{"compound": "La6NO5", "space_group": "C2/m", "method": "hybrid DFT (HSE06)", "average DOS within approximately ±0.4 eV of the Fermi level [states/eV per atom]": 0.334}
{"compound": "Ta5Si3N", "space_group": "P6_3/mcm", "system": "vanadium on the Ta site (17-fold site), with 5% vanadium", "method": "DFT (PBEsol)", "average DOS within approximately ±0.4 eV of the Fermi level [states/eV per atom]": 0.391}
{"compound": "BaAuZnIn", "space_group": "R3m", "method": "AM05", "average DOS within approximately ±0.4 eV of the Fermi level [states/eV per atom]": 0.654}
{"compound": "YRh3P", "space_group": "I4mm", "method": "TM", "average DOS within approximately ±0.4 eV of the Fermi level [states/eV per atom]": 0.635}
{"compound": "MnCo2Ge", "space_group": "Fm-3m", "system": "Y substituting for Mn, 1 in 8", "method": "r2SCAN+rVV10", "average DOS within approximately ±0.4 eV of the Fermi level [states/eV per atom]": 0.378, "DOS spin polarization near EF [%]": 54.77, "net magnetic moment of the simulation cell (spin only) [μ_B]": 36.17, "largest single-site spin moment (m_max) [μ_B]": 3.355}
{"compound": "W5MoIr5Cu", "space_group": "Pm", "system": "Re on the W site (Re_W) (site 5 of 5), 1/10 substitution", "method": "DFT (r2SCAN)", "average DOS within approximately ±0.4 eV of the Fermi level [states/eV per atom]": 0.547}
{"compound": "HfPdTe4", "space_group": "P-3m1", "system": "Cl on the Te site (Cl_Te) (next to 3 Pd), 1/16 substitution", "method": "r2SCAN+rVV10", "average DOS within approximately ±0.4 eV of the Fermi level [states/eV per atom]": 0.354}
{"compound": "MgZr2Al", "space_group": "P4/mmm", "system": "neutral Zr vacancy, 36-atom cell", "method": "DFT (PBEsol)", "average DOS within approximately ±0.4 eV of the Fermi level [states/eV per atom]": 0.813}
{"compound": "Rh3Ni", "space_group": "Fmmm", "method": "DFT (PBEsol)", "remark": "doubtful: it relaxed to a cell whose proportions differ from the given one's by over 8%", "average DOS within approximately ±0.4 eV of the Fermi level [states/eV per atom]": 1.484, "DOS spin polarization near EF [%]": -4.68, "polycrystalline shear modulus in the Voigt-Reuss-Hill approximation [GPa]": 140.5, "aggregate Young's modulus Y (VRH) [GPa]": 359.4, "elastic stiffness coefficient c11 [GPa]": 391.4, "elastic stiffness coefficient c12 [GPa]": 204.5}
{"compound": "Sc6P2As3Sb", "space_group": "C2/m", "method": "DFT (r2SCAN)", "average DOS within approximately ±0.4 eV of the Fermi level [states/eV per atom]": 0.127, "polycrystalline shear modulus in the Voigt-Reuss-Hill approximation [GPa]": 57.17, "aggregate Young's modulus Y (VRH) [GPa]": 141.4, "isotropic Poisson ratio (VRH)": 0.237, "polycrystalline longitudinal elastic wave velocity vl [km s⁻¹]": 6.055, "transverse acoustic velocity vT in polycrystalline form [km s⁻¹]": 3.554}
{"compound": "Ag5Al", "space_group": "P4/mmm", "system": "neutral missing Ag atom (v_Ag) (site 3 of 3), 24-atom simulation cell", "method": "hybrid DFT (HSE06)", "average DOS within approximately ±0.4 eV of the Fermi level [states/eV per atom]": 0.260}
{"compound": "cubic TiC", "system": "Re on the Ti site (Re_Ti), 1/16 substitution", "method": "hybrid DFT (HSE06)", "average DOS within approximately ±0.4 eV of the Fermi level [states/eV per atom]": 0.207}